SiGe3N4O2 (P1, No. 1), C_N (site 2 of 4), 1 of 12 replaced
functional: HSE06@PBE
remark: doubtful
calculated widest DOS gap near the Fermi level EF: 2.708 eV

C (I4_1/amd, No. 141), B_C, 3.12% B doping, -1% biaxial strain in the (001) plane
functional: PBEsol
calculated widest DOS gap near the Fermi level EF: 3.699 eV
calculated energy gap between occupied and unoccupied states: 0.000 eV
expt.: undoped C (phase not stated): band gap = 5.47 eV (indirect)